First-principles data

CaZn(101) surface in Pm-3m, 10.2 Å thick layer by DFT-LDA (remark: doubtful: it includes the strain energy of another functional's geometry) => γ_surf 0.78 J/m2
Rb2NaAs in P63/mmc, (10-10) surface, 9.3 Å film by HSE06 hybrid DFT => γ_surf 0.32 J/m2